We ran r2SCAN on calcium ruthenium oxide (Ca2RuO4) in P21/c and found that its modulus of elasticity in shear is 44 GPa and its Young's modulus is 120 GPa.
We ran r2SCAN on SrV3O7 in Pmmn and found that its modulus of elasticity in shear is 25 GPa and its Young's modulus is 65 GPa.
When B5 O12 Tm3 in Pmna is calculated with PBEsol, the modulus of elasticity in shear is 120 GPa and the Young's modulus is 301 GPa.
When silver tin selenide (AgSn2Se3) in P-3m1 is calculated with r²SCAN+rVV10, the modulus of elasticity in shear is 19 GPa and the Young's modulus is 51 GPa.
We ran r²SCAN+rVV10 on stibioclaudetite (SbAsO3) and found that its modulus of elasticity in shear is 19 GPa and its Young's modulus is 45 GPa.
We ran r²SCAN+rVV10 on niobium germanide (Nb3Ge2) in P4/mbm and found that its modulus of elasticity in shear is 99 GPa and its Young's modulus is 254 GPa.
When the Ti-Co-In compound Ti5Co6In in P-3m1 is calculated with r2SCAN, the modulus of elasticity in shear is 96 GPa and the Young's modulus is 241 GPa.
When the Ni-In-Al compound Ni5InAl4 in P4/mmm is calculated with r2SCAN, the modulus of elasticity in shear is 70 GPa and the Young's modulus is 184 GPa.